Simulation summary

double perovskite Sr$_2$YBiO$_6$ was studied in r2SCAN+rVV10, where its magnetization M equals 0.00 μB per atom.
Mg3Ta5Si4N14 [P3m1] was studied in DFT (r2SCAN) (remark: the magnetic order is undecided), where its site magnetic moment (max.) equals 0.26 μB, its magnetization equals 0.16 T, its unsigned degree of spin polarisation at E$_F$ equals 55 % and its energy gain of the FM state over the most stable alternative spin configuration equals 0.0 meV per magnetic atom.
Within HSE06 with spin-orbit coupling where it matters, at 300 K, ZnBe$_2$Se$_3$ [Imm2, no. 44] is found to have a density of states effective mass of holes calculated with the HSE06 hybrid functional of 0.58 m_e.
The (012) surface of C12As4N12BrF31 [P1] was studied in r2SCAN+rVV10, where its γ$_{surf}$ equals 0.10 J/m².